Task: estimate the r2SCAN-D4/SMD//B3LYP-D4 result for the aqueous cleavage of the Si-P bond of Si(OH)3-PH2 (a cluster model of phosphorus-doped silicon) by water (3 further explicit waters, in pure water, associative path) (remark: this method missed its lab check).
Answer: Gibbs energy of activation at 25 °C taken as the largest increase from the reactants or any preceding minimum 77.6 kJ/mol and log10 of the pseudo-first-order Eyring rate constant per bond in s⁻¹ at 25 °C in pure water -0.8

Q: What does LC-ωPBE-D3(BJ)/SMD//B3LYP-D4 give for the aqueous cleavage of the Ti-O bond of Ti(OH)3-OTi(OH)3 (a cluster model of TiO2) by HF2⁻ with NH4⁺ (3 further explicit waters, etchant at 1 mol/L, its parts already together, a path on which the metal first binds the new group) (remark: this method missed its lab check; B3LYP-D4 and ωB97M-V disagree, so the saddle may be misplaced; the metal has fewer neighbors than in many solids, so may react far more easily than its film; the metal may hold too few waters; ωB97M-V's barriers on metals are below measured ones; forms with a further bridge, which can be much lower, were left out)?
A: The Gibbs energy of activation at 25 °C taken as the largest increase from the reactants or any preceding minimum is 44.5 kJ/mol and the lg(k/s⁻¹) per bond from Eyring theory at 25 °C and c(preassociated etchant) = 1 mol/L is 5.0.

Q: What does LC-ωPBE-D3(BJ)/SMD//B3LYP-D4 give for the aqueous cleavage of the Si-Si bond of SiH-Si at a corner of a ten-atom cage cut from silicon and capped with H, as on a (111) face (a cluster model of silicon) by water (helped by NH3) (with 3 extra water molecules treated explicitly, 1 mol L⁻¹ etchant, direct pathway involving no adduct) (remark: this method missed its lab check)?
A: The Gibbs energy of activation at 25 °C taken as the largest increase from the reactants or any preceding minimum is 101.8 kJ/mol and the log10 of the reaction rate per bond in 1/s from the Eyring equation at 25 °C with 1 M etchant is -5.0.

Task: estimate the ωB97M-V/SMD//B3LYP-D4 result for HCl attack on an Al(OH)2(H2O)-NHAl(OH)2(H2O) cluster representing AlN with Al–N bond rupture in aqueous medium (3 extra explicit H2O, [preassociated etchant] = 1 M, direct route, no adduct) (remark: this method missed its lab check; the metal has fewer neighbors than in many solids, so may react far more easily than its film; the metal may hold too few waters; ωB97M-V's barriers on metals are below measured ones; forms with a further bridge, which can be much lower, were left out).
Answer: Gibbs energy of activation at 25 °C taken as the largest increase from the reactants or any preceding minimum 61.8 kJ/mol and lg(k/s⁻¹) per bond from Eyring theory at 25 °C and c(preassociated etchant) = 1 mol/L 2.0

Task: estimate the LC-ωPBE-D3(BJ)/SMD//B3LYP-D4 result for Si-O bond breaking by F⁻(aq) in SiO2 modeled as a Si(OH)3-OSi(OH)2F cluster (3 added explicit waters, c(etchant) = 1 mol/L, along the associative path) (remark: this method missed its lab check).
Answer: Gibbs energy of activation at 25 °C taken as the largest increase from the reactants or any preceding minimum 53.2 kJ/mol and log10 of the reaction rate per bond in 1/s from the Eyring equation at 25 °C with 1 M etchant 3.5

Task: estimate the r2SCAN-D4/SMD//B3LYP-D4 result for the breaking of the Si-N bond by H2F3⁻(aq) in SiN_x modeled as the cluster Si(NHSiH3)2(NH2)-NH2 (3 added explicit waters, c(etchant) = 1 mol/L, along the associative path) (remark: this method missed its lab check; another path, with a much lower barrier, may be taken instead; a deeper minimum may come first, from which it would be higher; ωB97M-V's Si-N barriers are far below those from measured etch rates).
Answer: Gibbs energy of activation at 25 °C taken as the largest increase from the reactants or any preceding minimum 24.6 kJ/mol and log10 of the reaction rate per bond in 1/s from the Eyring equation at 25 °C with 1 M etchant 8.5

Task: estimate the r2SCAN-D4/SMD//B3LYP-D4 result for scission of the In-O bond of In(OH)2(H2O)-OSn(OH)3 by HF2⁻ in aqueous medium, with In(OH)2(H2O)-OSn(OH)3 a cluster model of an oxide of In, Ga, Zn or Sn such as IGZO or ITO (pathway other than the lowest located, new ligand first coordinates at the metal center, 3 additional waters treated explicitly, 1 molar etchant) (remark: this method missed its lab check; the metal has fewer neighbors than in many solids, so may react far more easily than its film; the metal may hold too few waters; ωB97M-V's barriers on metals are below measured ones; forms with a further bridge, which can be much lower, were left out).
Answer: Gibbs energy of activation at 25 °C taken as the largest increase from the reactants or any preceding minimum 53.9 kJ/mol

Task: estimate the ωB97M-V/C-PCM//B3LYP-D4 result for the aqueous oxidation of the Si-Si bond of SiH2(NH2)-SiH3 (a cluster model of silicon-rich nitride) by HO2⁻ (3 further explicit waters, etchant at 1 mol/L, an alternative to the lowest path found, multistep oxidation) (remark: this method missed its lab check).
Answer: Gibbs energy of activation at 25 °C taken as the largest increase from the reactants or any preceding minimum 40.0 kJ/mol

Q: What does ωB97M-V/C-PCM//B3LYP-D4 give for the breaking of the Si–N bond by two molecules of aqueous HF in a Si(NH2)F2-N(SiH3)2 cluster representing silicon nitride (microsolvated by 3 additional H2O, c(preassociated etchant) = 1 mol/L, competing associative path, not the lowest path found) (remark: this method missed its lab check; rough, as a constrained structure stands in for a saddle; ωB97M-V's Si-N barriers are far below those from measured etch rates)?
A: The Gibbs energy of activation at 25 °C taken as the largest increase from the reactants or any preceding minimum is 45.0 kJ/mol.

Q: What does PBE0-D3(BJ)/SMD//B3LYP-D4 give for Si(NH2)(OH)2-NH2 + HO2⁻ (O-O intact) in aqueous solution, Si-N bond cleavage (silicon nitride cluster model) (3 added explicit waters, c(etchant) = 1 mol/L, along the associative path) (remark: this method missed its lab check; ωB97M-V's Si-N barriers are far below those from measured etch rates)?
A: The Gibbs energy of activation at 25 °C taken as the largest increase from the reactants or any preceding minimum is 33.1 kJ/mol and the log10 of the reaction rate per bond in 1/s from the Eyring equation at 25 °C with 1 M etchant is 7.0.

Task: estimate the PBE0-D3(BJ)/SMD//B3LYP-D4 result for H3PO4 attack on a GaCl2(H2O)-NHGa(OH)2(H2O) cluster representing GaN with Ga–N bond rupture in aqueous medium (3 additional explicit H₂O, etchant at 1 mol L⁻¹, path starting with binding of the new group at the metal center) (remark: this method missed its lab check; the metal has fewer neighbors than in many solids, so may react far more easily than its film; the metal may hold too few waters; ωB97M-V's barriers on metals are below measured ones; forms with a further bridge, which can be much lower, were left out).
Answer: Gibbs energy of activation at 25 °C taken as the largest increase from the reactants or any preceding minimum 63.5 kJ/mol and log10 of the reaction rate per bond in 1/s from the Eyring equation at 25 °C with 1 M etchant 1.7

Task: estimate the ωB97M-V/SMD//B3LYP-D4 result for the aqueous cleavage of the Hf-O bond of Hf(OH)3-OTi(OH)3 (a cluster model of doped or mixed HfO2) by acid hydrolysis with H3O⁺ (microsolvated by 3 additional H2O, c(etchant) = 1 mol/L, bond hydrolysis) (remark: this method missed its lab check; the metal has fewer neighbors than in many solids, so may react far more easily than its film; the metal may hold too few waters; ωB97M-V's barriers on metals are below measured ones; forms with a further bridge, which can be much lower, were left out).
Answer: Gibbs energy of activation at 25 °C taken as the largest increase from the reactants or any preceding minimum 61.4 kJ/mol and log10 of the reaction rate per bond in 1/s from the Eyring equation at 25 °C with 1 M etchant 2.0

Q: What does ωB97M-V/SMD//B3LYP-D4 give for the aqueous cleavage of the Y-O bond of Y(OH)2(H2O)-OSi(OH)3 (a cluster model of a silicate of Y) by F⁻ (3 further explicit waters, etchant at 1 mol/L, an alternative to the lowest path found, a path on which the metal first binds the new group) (remark: this method missed its lab check; the vibrations don't confirm a saddle; the metal has fewer neighbors than in many solids, so may react far more easily than its film; the metal may hold too few waters; ωB97M-V's barriers on metals are below measured ones; forms with a further bridge, which can be much lower, were left out)?
A: The Gibbs energy of activation at 25 °C taken as the largest increase from the reactants or any preceding minimum is 37.2 kJ/mol.

Task: estimate the PBE0-D3(BJ)/SMD//B3LYP-D4 result for aqueous Si–H oxidation of Si(OH)3-H with ClO⁻ as the oxidizing agent (reactants plus 3 explicit H2O, etchant conc. 1 M, multistep oxidative route) (remark: this method missed its lab check; only the oxidant's O transfer was searched, and its Cl transfer may be much faster).
Answer: Gibbs energy of activation at 25 °C taken as the largest increase from the reactants or any preceding minimum 57.2 kJ/mol and log10 of the reaction rate per bond in 1/s from the Eyring equation at 25 °C with 1 M etchant 2.8

Q: What does r2SCAN-D4/SMD//B3LYP-D4 give for the reaction Si(OSiH3)2(OH)-OH + HO2⁻ (aq, Si-O cleavage, anion O-O bond kept, SiO2 cluster model) (3 added explicit waters, c(etchant) = 1 mol/L, along the associative path) (remark: this method missed its lab check)?
A: The Gibbs energy of activation at 25 °C taken as the largest increase from the reactants or any preceding minimum is 68.0 kJ/mol and the log10 of the reaction rate per bond in 1/s from the Eyring equation at 25 °C with 1 M etchant is 0.9.

Q: What does LC-ωPBE-D3(BJ)/SMD//B3LYP-D4 give for Si–O bond cleavage in the silicon oxynitride cluster model Si(NH2)2(OH)-OSiH3 by H3PO4 together with H3O⁺ in aqueous solution (microsolvated by 3 additional H2O, c(preassociated etchant) = 1 mol/L, competing associative path, not the lowest path found) (remark: this method missed its lab check; rough, as a constrained structure stands in for a saddle)?
A: The Gibbs energy of activation at 25 °C taken as the largest increase from the reactants or any preceding minimum is 48.0 kJ/mol.